Computed values

| Compound | Symmetry | Case | Method | Result |
|---|---|---|---|---|
| SrCdSnH2 | P3m1 | - | r2SCAN | E_form -0.36 eV atom⁻¹ |
| LiCd5O3F5 | R3m | (0001)-plane biaxial strain: -1% | PBEsol | εzz (z normal to the (0001) plane) 1.127 % |